Formula; Space group; System; Method; Remark; Result
Si; Fd-3m; substitutional Fe on the Si site at the 30° Shockley partial dislocation, Burgers vector 1/6⟨112⟩, line along ⟨110⟩, glide plane (111), core structure: glide set, with its core atoms paired along the line, one defect per 15.4 Å of line; dielectric-dependent r²SCAN hybrid on r²SCAN geometries; the same calculation in r2SCAN missed its lab check; defect–dislocation binding energy for q = -1, positive for attraction 0.79 eV
(101) surface of α-cristobalite SiO2 with 4.9 F/nm²; -; ligand transfer F* + SiCl2(CH3)2 → Cl* + SiFCl(CH3)2, which hands Cl to a top Si atom (originally bonded to 3 O and 1 F), 1.63 nm² supercell; HSE06-D3(BJ)//r²SCAN+rVV10; not checked against measurements; "pre-reaction adsorption energy, negative for a bound state -0.45 eV; reaction energy from the separated reactants to the separated products 0.05 eV; ΔE_rxn (separated reactants → adsorbed products, before desorption) -0.30 eV; E_des of the gaseous product 0.35 eV"
O vacancy near the amorphous Al2O3/β-Ga2O3(-201) interface; -; a-Al2O3 side, 4.4 Å from interface 2, site with 3 Al nearest neighbors; r2SCAN; "one site in one model; one charge is only metastable; the same calculation in HSE06 missed its lab check"; thermodynamic transition level ε(+1/0) relative to the β-Ga2O3 VBM 3.76 eV
rutile SnO2; -; Ge substituting for Sn (Ge_Sn), neutral defect, directionally averaged; r²SCAN + T-matrix and Boltzmann transport; this method missed its lab check; "lattice thermal conductivity at 300 K for a defect concentration of 1 × 10¹⁷ cm⁻³ 47.1 W/(m·K); lattice thermal conductivity κL (300 K, 1e18 defects/cm³) 47.1 W/(m·K); phononic thermal conductivity at 300 K with 1 × 10¹⁹ defects per cubic centimetre 46.6 W/(m·K); phononic thermal conductivity at 300 K with 1 × 10²⁰ defects per cubic centimeter 42.6 W/(m·K); lattice thermal conductivity at 300 K for a defect concentration of 1 × 10²¹ cm⁻³ 27.9 W/(m·K)"
Cl-passivated Si0.5Ge0.5(001)-(2×1) strained to the Si lattice constant (−2.0%); -; reaction SiCl2(g) + Cl* → SiCl3* (insertion in a surface bond) at a surface Si atom, 2.36 nm² supercell; transition-state theory on rev-vdW-DF2//r²SCAN+rVV10; "not checked against measurements; one random arrangement of the alloy"; "log10(rate/s⁻¹) per free site from the gas at 1 Torr, 400 °C -0.3; log10(rate/s⁻¹) per free site from the gas at 1 Torr, 600 °C 0.1; log10(rate/s⁻¹) per free site from the gas at 1 Torr, 800 °C 0.4; log10(rate/s⁻¹) per free site from the gas at 1 Torr, 1000 °C 0.6; log10[k(400 °C)/s⁻¹], starting from the adsorbed state 8.8; log10[k(600 °C)/s⁻¹], starting from the adsorbed state 9.4"
CH3I adsorbed on the Mo (110) facet; -; -; rev-vdW-DF2; -; "adsorption-induced change in zero-point energy -0.01 eV; q_Bader(ads) -0.09 e; adsorption-induced work function change at a coverage of one adsorbate per 1.12 nm² -0.69 eV; ω_max of the adsorbate (harmonic) 3104 cm⁻¹"
clean amorphous InGaZnO4; -; "surface Zn atom (bonded to 3 O, and to F of the adsorbate; 1.5 Å below the adsorbate-free surface's top heavy atom) beside reacted HF (split into F (on In and Zn) and H (on O)), at a coverage of 0.86/nm²"; r²SCAN+rVV10; "one small patch, and a learned potential made the glass; other products may be lower"; "shortest Zn–O bond 1.87 Å; longest Zn–O bond length 2.09 Å; zinc–fluorine bond distance to the adsorbate 2.06 Å"
the gas-phase dissociative electron attachment e⁻ + Nb(OMe) → Nb⁻ + OCH3; -; -; PBE0-D3(BJ)//ωB97X-D3(BJ); "not checked against measurements; an atom's spin-orbit lowering may be too small"; reaction threshold energy from thermochemistry at 0 K 3.54 eV
erbium-doped ZrO2 in the polar Pca2_1 phase, Er on 6.25% of cation sites with compensating V_O on 1.56% of O sites; -; zero external stress, random alloy modelled by one Zr30Er2O63 SQS; r²SCAN+rVV10; not checked against measurements; mean optical dielectric constant 4.98
Rh; Fm-3m; Pd on Rh's site at the 1/2⟨110⟩ edge dislocation, Burgers vector 1/2⟨110⟩, line along ⟨112⟩, glide plane (111), one defect per 9.3 Å of line; PBEsol; -; "shortest interatomic distance to Pd at the core 2.61 Å; net charge of Pd at the dislocation core from Löwdin population analysis 0.22 e; distance from the dislocation core center to the most stable site 4.4 Å; Voronoi excess volume of its most favourable core site before segregation 7.6 %"
AlN(10-10), with one F on each top Al and one H on each top N, after replacing 2.2 N per nm² by 3 F each; -; reaction N(surface) + 3/2 F2(g) → 3 F(surface) + 1/2 N2(g), 0.93 nm² supercell; HSE06//r²SCAN+rVV10; "not checked against measurements; a rebuilt layer, which a real surface needn't reach"; cumulative average reaction energy up to this coverage, starting from zero -9.67 eV
dissociation of adsorbed CN into C* and N* on Ni(111); -; -; r²SCAN+rVV10//rev-vdW-DF2; the same calculation in rev-vdW-DF2 missed its lab check; activation barrier relative to the adsorbed reactant 2.25 eV
amorphous Ga-Zn oxide (Ga:Zn = 1:1); -; "O atom (neighbours Ga at 1.88 Å (which has 3 O), Ga at 1.92 Å (5 O), Zn at 1.99 Å (4 O); 1.79 Å from the defect) at an O vacancy holding one H (charge -1; as H on metal; the missing O was bonded to 2 Ga and 2 Zn; nearest metals Ga at 1.3 Å, Zn at 1.8 Å, Zn at 2.1 Å, Zn at 3.2 Å and Zn at 3.4 Å)"; r2SCAN; "such values missed their lab check; a learned potential made the glass; metals trap two of the electrons, and in HSE06 such forms are almost never as stable as charge +1; the sign means little, as η is near 1"; "¹⁷O quadrupole coupling constant (C_Q) 4.29 MHz; η (EFG) 0.92"
clean C54-TiSi2(001) slab; -; N atom (bonded to 2 C and Si) of intact adsorbed SiMe2(NMe2)2, at a coverage of 0.64/nm²; r²SCAN on r²SCAN+rVV10 geometries; "the thin slab distorts; the surface is metastable, as it has a lower form"; ground-state Bader charge of N -1.56 e
monoclinic ZrO2; P21/c; interstitial H, charge 0, spin 1/2, about C1 symmetry, nucleus: O with 4 Zr at 2.15 to 2.26 Å, 3.88 Å from the atom with the most spin; r²SCAN on HSE06 geometries; "this charge is never the stable one; in a test radical the isotropic part was over 25% off the all-electron value"; "a_iso(¹⁷O) -2.82 MHz; ¹⁷O anisotropic HFCC A_aniso (A∥ = A_iso + 2A_aniso) -2.83 MHz"
monoclinic HfO2; P21/c; Hg substituting for Hf (Hg_Hf), net spin moment: 0 μB for charge +2, 1 μB for charge +1; HSE06; "the host also self-traps holes; such barriers missed their lab check, and real ones can be far lower"; "classical hole-capture energy barrier from the crossing of the configuration-coordinate curves, initial charge +1 0.01 eV; activation barrier for capture of a hole at charge +1, Marcus model 0.01 eV"
the second transition state in the aqueous cleavage of the Si-N bond of Si(NH2)3-NHBH2 (a cluster model of SiBN) by acid hydrolysis with H3O⁺; -; "3 further explicit waters, etchant at 1 mol/L, associative path; at this point: 3 H transfers"; ωB97M-V/SMD//B3LYP-D4; -; "bond order (Wiberg) of the Si–N linkage to the departing fragment 0.65; q_IAO(central Si) 1.73 e; IAO charge on the leaving N -0.93 e"
perovskite-phase SrTiO3 with Ba occupying 3 of the Sr sites in 4 formula units; -; lowest arrangement found, (001) film at +3% biaxial strain, space group Pmm2, pseudocubic axes a ≤ b; PBEsol; "not checked against measurements; for one orientation of the dopants; the cell is polar, so this may be a frozen ferroelectric's response; omits the quantum motion that keeps real SrTiO3 non-polar; includes local shifts around the defects"; ionic polarization P_ion (nominal charges) 32.7 μC cm⁻²
Rh2Si; Pnma; Si on Rh's site paired with one Rh vacancy; r2SCAN; not checked against measurements; "a-axis migration volume 0.9 Å3; attempt frequency for hops along the a axis (Vineyard theory) 79 THz; imaginary mode frequency at the transition state (absolute value), hop along a 2.9 THz"
atomic N on the Al-terminated θ-CuAl2(001) surface; -; lowest-energy site at a coverage of 1.4 N/nm²; rev-vdW-DF2; this method missed its lab check on pure metals; adsorption energy of N relative to gas-phase NH3 − 3/2 H2 (negative = exothermic) -0.57 eV
TaN; P-62m; one H atom captured by the N monovacancy, H adjacent to 5 Ta and 2 N; r2SCAN; rough, from a coarse k-mesh; relaxation volume ΔV_rel -0.4 Å3
the gas-phase dissociative ionization e⁻ + CF3CH=CHCF3 → CF3CHCH + CF3⁺ + 2 e⁻; -; parent molecule: (E)-1,1,1,4,4,4-hexafluoro-2-butene; ωB97M-V//ωB97X-D3(BJ); -; reaction threshold energy from thermochemistry at 0 K 13.63 eV
CH3NC(CH3)NCH adsorbed on the Ru (10-15) facet; -; -; rev-vdW-DF2; -; "q_Bader(ads) -0.69 e; adsorption-induced work function change at a coverage of one adsorbate per 1.35 nm² -0.78 eV; ω_max of the adsorbate (harmonic) 3047 cm⁻¹"
gas-phase ion-pair formation e⁻ + AcOtBu → (CH3)3COC(O)CH2⁺ (rearranged) + H⁻ + e⁻; -; parent molecule: tert-butyl acetate; B2GP-PLYP-D3(BJ)//ωB97X-D3(BJ); not checked against measurements; reaction threshold energy from thermochemistry at 0 K 11.49 eV